DFT results

| compound | symmetry | case | theory | remark | result | lab value |
|---|---|---|---|---|---|---|
| (100) CdZn2S3 surface | I-4m2, no. 119 | 5.9 Å thick film | HSE06@PBE | - | E_vac − E_CBM 3.65 eV | - |
| Si4Ge3C | P-43m, no. 215 | - | DFT-PBE | - | formation energy per atom 0.22 eV/atom | - |
| (10-10) CrTaC2 surface | R-3m, no. 166 | 3.6 Å thick film | PW91 | doubtful: it includes the strain energy of another functional's geometry | specific surface energy 2.45 J/m2 | - |
| (0001) Sr3AlN3 surface | P63/m, no. 176 | 13.3 Å thick film | DFT-PBEsol | - | specific surface energy 0.58 J/m2 | - |
| CoPdNi | P3m1, no. 156 | - | PET-OMat-S (machine-learned potential) | - | formation energy per atom 0.07 eV/atom | - |
| (001) rock-salt lithium chloride surface | - | 15.4 Å thick film | r2SCAN+D3(BJ) | - | E_vac − E_CBM 0.58 eV | - |
| La2Al2I | P63/mmc | S substituting for I, 12.5% S | DFT (r2SCAN) | - | unit-cell parameter a 4.396 Å; lattice constant c 17.52 Å; average bond length at the dopant site (6 nearest neighbors) 3.199 Å; relative change in mean atomic volume -1.638 % | - |
| (111) fcc copper surface | - | 4.1 Å thick film | DFT-PBE | - | specific surface energy 1.27 J/m2 | Cu (Fm-3m): mean surface energy = 1.725 J/m² (crystal-vapour) |
| CoNiTi2O6 | R3, no. 146 | - | optB88-vdW+U | not the ground state | net magnetization 0.49 μB/atom | - |
| copper diphosphide | P21/c, no. 14 | zinc at the copper position (Zn_Cu), 1 of 8 replaced | DFT-PBEsol | - | energy of substitution 0.82 eV | - |
| Ge3C | P3m1, no. 156 | neutral germanium vacancy (V_Ge) (site 6 of 6), 32-atom supercell, Ge-rich conditions | PBE+D3(BJ) | doubtful: it includes the strain energy of another functional's geometry | ΔEf -0.77 eV | - |
| In3Se2S | Cm | sheet, 2 layers | PBE+D3(BJ) | doubtful | IP 5.66 eV | - |
| Ag2IBr | P4/nmm | (100) surface, 4.3 Å film | DFT-PBE | - | specific surface energy 0.01 J/m2 | - |
| hafnium ditelluride | P-3m1, no. 164 | freestanding sheet, 2-layer stack | PBE+D3(BJ) | - | average nearest-neighbor distance ⟨dNN⟩ 2.873 Å; separation of the outermost nuclei along the surface normal 10.21 Å; mean spacing of neighbouring layers 6.606 Å | - |
| ZnTiO2Cl2 | - | freestanding sheet | DFT-PBE | doubtful | E_vac − E_CBM 5.35 eV | - |
| PdPtGe | Pm, no. 6 | zinc at the palladium position (Zn_Pd) (site 1 of 3), 16.7% Zn doping | RPBE | - | electronic DOS in a window of about ±0.4 eV centered on the Fermi energy 0.189 states/eV per atom | - |
| TiMoWSnS8 | P-1, no. 2 | - | DFT-PBE | - | mean atomic volume 21.0 Å^3/atom | - |
| WSSe | - | freestanding sheet | HSEsol | doubtful | E_vac − E_CBM 3.13 eV | - |
| LT-TiPtGe | - | neutral platinum vacancy (V_Pt), 24-atom host supercell, chemical potentials taken from the elemental phases | LAK | doubtful: it includes the strain energy of another functional's geometry | ΔEf 3.71 eV | - |
| TiCo | Pm-3m, no. 221 | - | DFT (LDA) | doubtful | degree of spin polarisation around EF -2.35 % | - |
| Ge2Sn3SiN8 | Pm, no. 6 | - | HSEsol | - | calculated largest eigenvalue gap in the neighborhood of the Fermi level 2.320 eV; calculated occupied-unoccupied gap 2.320 eV | - |
| (11-20) Si2CGe surface | R3m, no. 160 | 5.0 Å thick film | RPBE | doubtful: it includes the strain energy of another functional's geometry | specific surface energy 0.43 J/m2 | - |
| (100) alpha-cristobalite-like carbon dioxide surface | - | 8.1 Å thick film | DFT-PBEsol | - | specific surface energy 0.14 J/m2 | - |
| (001) hafnium oxide surface | Pbca, no. 61 | 15.3 Å thick film | PET-MAD-S 1.6 (machine-learned potential) | - | specific surface energy 1.87 J/m2 | - |
| Mo3WS4Se4 | R3m | sheet, 1 layer | MACE-MPA-0+D3(BJ) (machine-learned potential) | - | cleavage energy 0.52 J/m2 | - |
| Mg2SnO4 | Pbam | (100) surface, 7.8 Å film | hybrid DFT (HSE06) | - | E_vac − E_CBM 4.46 eV | - |
| In4Te2SeS | P3m1 | neutral S vacancy, 32-atom cell, from the pure elements | PET-OMat-S+D3(BJ) (machine-learned potential) | - | ΔEf 2.56 eV | - |
| hafnium titanate | C2/m, no. 12 | bismuth at the titanium position (Bi_Ti), 16.7% Bi doping | DFT (r2SCAN) | - | calculated largest eigenvalue gap in the neighborhood of the Fermi level 1.825 eV; calculated occupied-unoccupied gap 0.440 eV | HfTiO4 (orthorhombic, Pbcn): optical gap = 3.42 eV (nanostructure, nanocrystalline sputtered film, allowed indirect transition, optical transmission) |
| MgCu2-type CaAl2 | - | lead at the aluminum position (Pb_Al), 1 of 32 replaced | r2SCAN+rVV10 | - | energy of substitution 0.22 eV | - |
| Hf2Zr2C3N | R3m, no. 160 | neutral carbon antisite on the nitrogen site (C_N), 32-atom host supercell, chemical potentials taken from the elemental phases | LAK | doubtful: it includes the strain energy of another functional's geometry | ΔEf 1.91 eV | - |
| (10-11) BaCd2Sb2 surface | P-3m1, no. 164 | 7.3 Å thick film | DFT-PBEsol | - | specific surface energy 0.32 J/m2 | - |
| ScSbSTe2 | R3m, no. 160 | freestanding sheet, layer number N = 1 | LDA (VWN) | - | calculated bandgap energy 0.66 eV | - |